DFT results

platinum dioxide [P63mc, hexagonal], copper interstitial defect (Cu_i) by HSE06 (remark: further charges may be stable) => donor level (+1/0) above Ev 2.34 eV, donor ionization energy (+1/0) 0.71 eV
delta-GaSe [P63mc], F on Se's site, site 2a at 0 0 0.36, in the growth that favours it most by r²SCAN+rVV10 with HSE06 band edges => defect formation energy ΔHD,q (q = +1, EF = EV) 1.02 eV, defect formation energy ΔHD,q (q = 0, EF = EV) 1.74 eV, defect formation energy ΔHD,q (q = -1, EF = EV) 2.59 eV